Simulation summary

- LaPd2Ga3 (P6/mmm): DFT-PBEsol electronic density of states near the Fermi level (within about 0.2 eV) 0.405 states/eV per atom
- GaIn$_2$PAs$_2$ (Cm), +2% biaxial strain in (001), no Poisson relaxation: SevenNet-l3i5 (machine-learned potential) (remark: without LO-TO splitting) highest-frequency Γ mode without LO–TO splitting 314 cm^-1
- MoHfN$_2$ (P$\bar{6}$m2), [11$\bar{2}$0]–[1$\bar{1}$00] shear strain: +1.5%: DFT-PBE electronic density of states near the Fermi level (within about 0.2 eV) 0.423 states/eV per atom, ⟨v$_F$⟩ 4.909 10⁵ m/s
- Ni$_3$Pt$_2$Fe (P4/mmm), biaxially strained by +2% in the (001) plane: DFT-PBEsol ε$_{zz}$ (z normal to the (001) plane) -2.959 %